DFT results

[PBE] AgLiMn2O4 (space group Pmm2) (remark: doubtful: it includes the strain energy of another functional's geometry): heat of formation = -1.44 eV per atom
[PBEsol+SOC] Pt3La3Sb4 (space group I-43d, #220) (remark: doubtful: it includes the strain energy of another functional's geometry): heat of formation = -1.05 eV per atom
[PBEsol] ordered Cd0.5Hg0.5Te (space group P-4m2, #115): heat of formation = -0.27 eV per atom
[PBE] Mn3SnN (space group R-3m): heat of formation = -0.19 eV per atom